DFT results

Compound  Case  Functional  Remark  Transition level above valence band of 4H-SiC (+1/0) [eV]
Si on C's site near the interface of nitrided SiO2 on the polar faces of 4H-SiC  3.8 Å into the 4H-SiC from interface 1, the Si face, (0001), of 4H-SiC against nitrided SiO2, at a site bonded to 4 Si  HISS  one site in one model; the same calculation in HSE06 missed its lab check  0.42